Computed values

LaPdAl (space group C2/m) was studied in r2SCAN+rVV10, where its electronic density of states near the Fermi level (within about 0.2 eV) equals 0.477 states/eV per atom.

orthorhombic TiNbMoCo (space group Imm2, orthorhombic) was studied in r2SCAN meta-GGA, where its mean atomic volume equals 15.0 A^3/atom.

Within r2SCAN+SOC, MgZn4S3Se2 (space group Imm2) (remark: doubtful: it includes the strain energy of another functional's geometry) is found to have a heat of formation of -1.05 eV per atom.

Within r2SCAN meta-GGA, monoclinic Ga<sub>3</sub>BN<sub>3</sub>P (space group Cm, monoclinic) is found to have a mean atomic volume of 11.9 A^3/atom.